Simulation summary

We ran PBEsol ΔSCF on r2SCAN+rVV10 geometries on a surface N atom (bonded to 2 Si, and to Zn of the adsorbate; level with the adsorbate-free surface's top heavy atom; one of 2 alike) beside reacted ZnEt2 (split into C2H5Zn (on N) and C2H5 (on Si)) on pristine (10-10) facet of β-phase Si3N4 (adsorbate coverage of 0.76 per nm²) (remark: its lab check passed, but had no case like this; other products may be lower) and found that its N 1s core-level binding energy (CLBE, from the surface's pre-adsorption vacuum level, aligned to one measured peak) is 402.09 eV and its N 1s core-level shift with respect to the substrate line is -1.57 eV.